| crystal | space group | system | method | remark | result |
|---|---|---|---|---|---|
| CsAuTe2Se | C2/c | - | DD-RSH-CAM+SOC | - | calculated energy gap 1.4 eV |
| YScGa | P4/nmm | - | HSEsol | - | V/N 24 A^3/atom |
| Ga4N2PAs | P3m1 | - | PET-OMat-S (machine-learned potential) | without LO-TO splitting | highest phonon wavenumber at q = 0 (without LO–TO splitting) 582 cm⁻¹ |
| Pb4ZnS5 | R-3m | - | PBEsol | - | formation energy from the elements -0.5 eV per atom |
| tetragonal SrCuO2 | - | (001) biaxial strain, ε = +1.6% | PBEsol | - | V/N 13 A^3/atom |
| Ta2V3 | Fmmm | - | PBEsol | - | elastic Debye temperature θ_D 216.8 K |
| Sc3Ir2In3 | P-62m | - | SevenNet-l3i5 (machine-learned potential) | - | V/N 20 A^3/atom |
| Au8SF6 | R-3 | - | TM | - | V/N 16 A^3/atom |
| SrCa2As2 | P-3m1 | - | PET-OMat-S (machine-learned potential) | - | lowest ω_opt(Γ) (< 0 if imaginary) 91.62 cm⁻¹ |
| GaAl2BP4 | R3m | with the lattice vectors of GaAl2BAs4 | HSE12 | - | calculated lowest direct bandgap 1.659 eV |
| alpha-CdSO4 | - | under 2 GPa | PBEsol | - | bulk modulus 79 GPa |
| Ta2Nb2Pt | Cm | - | PET-OMat-S (machine-learned potential) | - | polycrystalline shear wave velocity 2.044 km s⁻¹; elastic Debye temperature θ_D 263.5 K |
| AlB2P2As | I-4m2 | (100) biaxial strain, ε = +3% | PBEsol | - | V/N 16 A^3/atom |
| MgCdGe2BiAs3 | P1 | - | PBEsol | - | formation energy from the elements -0.1 eV per atom |
| Cs2AgAs | Cmcm | - | r2SCAN+SOC | - | V/N 37 A^3/atom |
| In2Al2P3As | P3m1 | - | HISS | - | calculated lowest direct bandgap 2.187 eV |
| W2Ru3Ir3 | Amm2 | - | PBEsol | without LO-TO splitting | highest phonon wavenumber at q = 0 (without LO–TO splitting) 252 cm⁻¹ |
| K2YBiS4 | P2/m | - | r²SCAN | - | calculated lowest direct bandgap 2.615 eV |
| Ir2Cu3 | C2/m | - | r²SCAN | - | a-axis lattice constant 4.615 Å; b-axis length 2.663 Å; lattice constant c 10.58 Å; theoretical density 14.85 g/cc; average nearest-neighbor distance 2.562 Å; mean separation ⟨d⟩ between copper and its 12 closest neighbors 2.609 Å |
| K2SnHfSe4 | P2/m | - | PBEsol | - | Voigt–Reuss–Hill shear modulus 24.24 GPa; Hill-averaged Young's modulus 59.93 GPa; Poisson's ratio ν_H in the Hill approximation 0.236; aggregate compressional wave velocity V_P 3.656 km s⁻¹; polycrystalline shear wave velocity 2.148 km s⁻¹; elastic Debye temperature θ_D 235.4 K |
| Sc2IrCu | Fm-3m | - | HSE06 | - | density of states within about 0.2 eV of the Fermi energy 0.428 states/eV per atom; average v_F 5.946 10⁵ m/s |
| Ti2NAs | P6_3/mmc | - | OFR2 | - | density of states within about 0.2 eV of the Fermi energy 0.347 states/eV per atom |
| Lu2GeMoO8 | I-4 | - | HSE06 | - | formation energy from the elements -2.7 eV per atom |
| LaNiZnGe2 | I-4m2 | - | HSE06 | - | density of states within about 0.2 eV of the Fermi energy 0.211 states/eV per atom |